First-principles data

We ran optB86b-vdW on r²SCAN geometries on interstitial Pd in RuSi in Pm-3m (remark: not checked against measurements; it pushes an atom of Si off its site) and found that its E<sub>sol</sub>(Pd) vs. bulk Pd is 6.87 eV.

We ran r²SCAN on Bi on Ti's site in TiN in Fm-3m (remark: not checked against measurements) and found that its dissolution energy of Bi with elemental bulk Bi and Ti as reference states is 9.94 eV.

When a Sn-on-Si substitution in ZrSi<sub>2</sub> in Cmcm, #63 (lowest-energy inequivalent site, rich limits bounded by the elemental phases or spontaneous vacancy formation, competing compounds not considered) is calculated with PBEsol on r²SCAN geometries (remark: not checked against measurements), the defect formation energy of dissolved Sn, Zr-rich chemical potentials, bulk Sn reference is -0.42 eV and the defect formation energy of dissolved Sn, Si-rich chemical potentials, bulk Sn reference is 0.72 eV.

When a Bi-on-Al substitution in AlV<sub>2</sub>C in P6<sub>3</sub>/mmc, #194 is calculated with RPBE on r²SCAN geometries (remark: not checked against measurements; may not be converged with the cell's size), the dissolution energy of Bi with elemental bulk Bi and Al as reference states is 1.88 eV.

We ran RPBE on rescaled r²SCAN geometries on an interstitial Ar atom in TiSi<sub>2</sub> in Cmcm, #63 (energetically most favorable site, chemical potential taken from gaseous Ar) (remark: not checked against measurements; the lowest interstitial has a host atom off its site, which may take a high barrier to reach; the small cell strains the interstitial, raising its energy) and found that its E<sub>sol</sub> (no ZPE) is 10.68 eV and its solution energy E<sub>sol</sub> with r²SCAN ZPE is 10.73 eV.

We ran optB86b-vdW on r²SCAN geometries on Fe on Zr's site in ZrB2 in P6/mmm (rich limits set by the pure elements or spontaneous vacancies, ignoring other compounds) (remark: not checked against measurements; may not be converged with the cell's size) and found that its defect formation energy of dissolved Fe, Zr-rich chemical potentials, bulk Fe reference is 4.08 eV and its defect formation energy of dissolved Fe, B-rich chemical potentials, bulk Fe reference is 0.92 eV.

When Rh on Nb's site in Nb in Im-3m is calculated with r²SCAN (remark: not checked against measurements), the E<sub>sol</sub>(Rh) vs. bulk Rh is -1.38 eV.

When a Zr-on-Nb substitution in NbN in P-6m2, #187 (chemical potentials bounded by the elemental phases or spontaneous vacancy formation, competing compounds not considered) is calculated with r²SCAN (remark: not checked against measurements), the defect formation energy of dissolved Zr, Nb-rich chemical potentials, bulk Zr reference is -0.26 eV and the defect formation energy of dissolved Zr, N-rich chemical potentials, bulk Zr reference is -2.92 eV.

We ran PBEsol on r²SCAN geometries on a vanadium-on-Hf substitution in HfB<sub>2</sub> in P6/mmm, #191 (chemical potentials bounded by the elemental phases or spontaneous vacancy formation, competing compounds not considered) (remark: not checked against measurements; may not be converged with the cell's size) and found that its defect formation energy of dissolved V, Hf-rich chemical potentials, bulk V reference is 1.72 eV and its defect formation energy of dissolved V, B-rich chemical potentials, bulk V reference is -1.52 eV.

When an Ni atom dissolved interstitially in amorphous La<sub>2</sub>O<sub>3</sub> (charge state +2, E<sub>F</sub> at midgap, averaged over the lowest-energy site of each cell) is calculated with HSE06 on r²SCAN geometries (remark: not checked against measurements; a learned potential made the glass; the glass settled further in some cells), the solution energy relative to a free Ni atom is -3.71 eV.

We ran r²SCAN on an Au-on-Ru substitution in Al<sub>3</sub>Ru<sub>2</sub> in I4/mmm, #139 (chemical potentials bounded by the elemental phases or spontaneous vacancy formation, competing compounds not considered) (remark: not checked against measurements) and found that its defect formation energy of dissolved Au, Ru-rich chemical potentials, bulk Au reference is 0.72 eV and its defect formation energy of dissolved Au, Al-rich chemical potentials, bulk Au reference is -1.19 eV.

We ran r²SCAN on r²SCAN+rVV10 geometries on one NO molecule in reduced-density amorphous SiO<sub>2</sub> (most favorable site in one cell, center to nearest glass atom 3.03 Å before insertion, shortest contact after insertion 2.90 Å for N–O) (remark: not checked against measurements; the glass is a bond-switching model; the search can miss sites where the gas takes an electron or reacts) and found that its gas insertion energy E<sub>ins</sub> (w.r.t. the free gas, negative for binding) is -0.12 eV.

We ran r²SCAN+rVV10 on one Ne atom in amorphous HfAl2O5 (at one cell's lowest site, centred 2.25 Å from the nearest atom of the undisturbed glass, closest contact Ne to O 2.41 Å) (remark: not checked against measurements; a learned potential made the glass) and found that its gas insertion energy E<sub>ins</sub> (w.r.t. the free gas, negative for binding) is 0.51 eV and its E<sub>sol</sub>(with ZPE) − E<sub>sol</sub>(without ZPE) is 0.04 eV.

When a Pd-on-Ta substitution in Ta<sub>2</sub>C in P-3m1, #164 (chemical potentials bounded by the elemental phases or spontaneous vacancy formation, competing compounds not considered) is calculated with r²SCAN (remark: not checked against measurements), the defect formation energy of dissolved Pd, Ta-rich chemical potentials, bulk Pd reference is 2.74 eV and the defect formation energy of dissolved Pd, C-rich chemical potentials, bulk Pd reference is 1.65 eV.

When the bound Ar–vacancy pair, with the vacancy on the C site, in WC in P-6m2, #187 (Ar surrounded by 6 W and 8 C, including the cost of creating the vacancy, relative to gas-phase Ar and pure elemental C) is calculated with RPBE on rescaled r²SCAN geometries (remark: not checked against measurements), the E<sub>sol</sub> (no ZPE) is 11.69 eV and the solution energy E<sub>sol</sub> with r²SCAN ZPE is 11.75 eV.

When an Os-on-Pt substitution in Al<sub>2</sub>Pt in Fm-3m, #225 is calculated with RPBE on r²SCAN geometries (remark: not checked against measurements), the dissolution energy of Os with elemental bulk Os and Pt as reference states is 2.08 eV.

We ran DD-PBE0 on r²SCAN geometries on an Zn atom dissolved interstitially in amorphous Y<sub>2</sub>O<sub>3</sub> (charge state +1, E<sub>F</sub> at midgap, averaged over the lowest-energy site of each cell) (remark: not checked against measurements; a learned potential made the glass; the glass settled further in some cells) and found that its solution energy relative to a free Zn atom is -1.29 eV.

When a Bi-on-P substitution in MoP in P-6m2, #187 (chemical potentials bounded by the elemental phases or spontaneous vacancy formation, competing compounds not considered) is calculated with optB86b-vdW on r²SCAN geometries (remark: not checked against measurements), the defect formation energy of dissolved Bi, Mo-rich chemical potentials, bulk Bi reference is 3.15 eV and the defect formation energy of dissolved Bi, P-rich chemical potentials, bulk Bi reference is 4.52 eV.

When an interstitial C atom in TiCo in Pm-3m, #221 (lowest-energy site, C coordinated by 2 Co and 4 Ti, C from CH<sub>4</sub> with H<sub>2</sub> as by-product) is calculated with r²SCAN+rVV10 on rescaled r²SCAN geometries (remark: not checked against measurements; run without spin, though r2SCAN and PBEsol would make the crystal ferromagnetic), the E<sub>sol</sub> (no ZPE) is 0.06 eV and the solution energy E<sub>sol</sub> with r²SCAN ZPE is -0.49 eV.

When an Co atom dissolved interstitially in amorphous MgSiO<sub>3</sub> (defect charge 0, energetically preferred site of each cell, arithmetic mean over cells) is calculated with HSE06 on r²SCAN geometries (remark: not checked against measurements; a learned potential made the glass; the glass settled further in some cells), the solution energy relative to a free Co atom is -0.78 eV.

When an Ga atom dissolved interstitially in amorphous Ir<sub>45</sub>Ta<sub>55</sub> (inserted into the largest voids, then relaxed, average over sites) is calculated with PBEsol on r²SCAN geometries (remark: not checked against measurements; a learned potential made the glass), the E<sub>sol</sub> vs. bulk Ga is -0.35 eV and the solution energy at the transition state of the lowest-barrier hop (bulk Ga reference) is 1.07 eV.

When an extra Ba atom in porous organosilicate glass (SiCOH) with two methyl groups to three Si (charge +2, Fermi level at mid-gap, mean over cells' lowest sites) is calculated with PBEsol on r²SCAN geometries (remark: not checked against measurements; the glass is a bond-switching model), the E<sub>sol</sub> vs. bulk Ba is -1.24 eV and the solution energy relative to a free Ba atom is -3.36 eV.

When an interstitial Cl atom in IrO<sub>2</sub> in P4<sub>2</sub>/mnm, #136 (energetically most favorable site, Cl supplied by HCl precursor, H<sub>2</sub> given off) is calculated with r²SCAN+rVV10 on rescaled r²SCAN geometries (remark: not checked against measurements), the E<sub>sol</sub> (no ZPE) is 6.96 eV and the solution energy E<sub>sol</sub> with r²SCAN ZPE is 6.97 eV.

When an Y-on-Al substitution in Al<sub>3</sub>Ti in I4/mmm, #139 (lowest-energy inequivalent site, rich limits bounded by the elemental phases or spontaneous vacancy formation, competing compounds not considered) is calculated with optB86b-vdW on r²SCAN geometries (remark: not checked against measurements), the defect formation energy of dissolved Y, Ti-rich chemical potentials, bulk Y reference is 0.70 eV and the defect formation energy of dissolved Y, Al-rich chemical potentials, bulk Y reference is 1.24 eV.